DFT results

ω-titanium
functional: LDA
remark: doubtful: it includes the strain energy of another functional's geometry
total energy relative to the hexagonal close-packed (A3) phase: -22.54 meV/atom

Mg (space group R-3m)
functional: PBEsol
remark: doubtful: it includes the strain energy of another functional's geometry
total energy relative to the hexagonal close-packed (A3) phase: 5.25 meV/atom